{"formula": "Cl at the symmetric [12̄10] tilt grain boundary with (101̄1) boundary plane in hcp Ru", "case": "most stable site, one solute atom per 0.66 nm²", "xc": "r2SCAN", "shortest Cl-Ru distance from the solute [Å]": 2.31, "Bader charge of the Cl solute [e]": -0.52, "Voronoi volume of the Cl solute [Å³]": 13.6}